Calculated properties

| Formula | Space group | Theory | Remark | ΔH_mix relative to NiCuZnAl (P4mm) and CoCuZnAl (P4mm) [meV/atom] |
|---|---|---|---|---|
| CoNi2Cu3Zn3Al3 | Cmm2 | AM05 | doubtful: it includes the strain energy of another functional's geometry | 4.795 |